Computed values

Compound	Space group	Case	Theory	Calculated band gap [eV]
In5GaSe6	Cm	sheet, 1 layer	HSE06@PBE	2.36
TaWN$_{2}$	No. 44	(100) surface plane, 4.4 Å thick film	r2SCAN	0.00
Ti2WGe6	C222	-	LAK	0.00
Na3AsP2H18	P-3m1	-	WC	0.00